* amorphous InGaZnO4, Zn atom (neighbours O at 1.92, 2.03 and 2.18 Å; H at 1.67 Å; nearest metal Zn at 3.07 Å; 1.67 Å from the defect) at interstitial H (charge -1; as H on metal; nearest metals Zn at 1.7 Å, Zn at 1.7 Å, In at 2.6 Å, Ga at 3.3 Å and Zn at 3.3 Å): HSE06 ΔSCF on r2SCAN geometries (remark: not checked against measurements; a learned potential made the glass; usually not the lowest form at this charge; without the cell's charged background, about 0.2 eV higher per unit of positive charge) core-electron binding energy shift ΔCEBE of Zn 2p from the Zn mean in the defect-free film 0.07 eV